Simulation summary

With optB88-vdW, we obtain for Cs2LiSb [F-43m] (remark: doubtful: the cell is unstable against strain in DFT) a C11 of 27.10 GPa, a C12 of 11.38 GPa and a C44 of -21.11 GPa.

Calculations on MnZnSi [P4/nmm] with r2SCAN-L (remark: not the ground state; doubtful: it includes the strain energy of another functional's geometry) yield a heat of formation of -0.14 eV per atom.

Calculations on InGa3P4 [Pm] with PBE0 yield a lowest Γ-point phonon frequency excluding acoustic modes (imaginary reported as negative) of 64.46 cm-1.

Calculations on Sr2PdZn [R3m] with OFR2 yield a density of electronic states g(E) within roughly 0.2 eV on either side of the Fermi level of 0.607 states/eV per atom and a mean magnitude of the group velocity on the Fermi surface of 5.001 10⁵ m/s.

With PBEsol, we obtain for Cd2Zn5Te7 [R3m] (remark: without LO-TO splitting) a highest-frequency Γ mode without LO–TO splitting of 196 cm-1.

With r2SCAN, we obtain for CrB-type ScSi [Cmcm] (-3% uniaxial strain along [010], other dimensions held) a lowest Γ-point phonon frequency excluding acoustic modes (imaginary reported as negative) of 203.6 cm-1.

With HLE17, we obtain for Te4As3PI4 [P3m1] (+2.4% uniaxial strain along [1-100], other dimensions held) a theoretical direct band gap of 1.191 eV.

Calculations on ZnIn2GeN4 [Pm] with LDA yield an average volume per atom of 13.2 Å^3/atom.